orthorhombic H2MoSr2 (space group Fmmm, No. 69) by HISS (remark: doubtful) → highest zone-centre vibration of the computed cell 950.3 cm⁻¹
tetragonal SnTi2Zn (space group I-4m2, No. 119) by DFT-PBEsol → volume 17.0 Å³/atom
rhombohedral H2ILa (space group R-3m, No. 166) by vdW-DF-cx → hole mass (harmonic mean over directions) 0.950 m_e, shear modulus (Hill average) 21.39 GPa, Young's modulus (Hill average) 52.43 GPa, elastic constant C11 99.53 GPa, elastic constant C12 24.29 GPa
D019 Co3W by LDA+SOC → density of states within about 0.2 eV of the Fermi level 0.924 states/eV per atom, largest spin moment on one atom 0.236 μB, largest orbital moment on one atom, in size 0.009 μB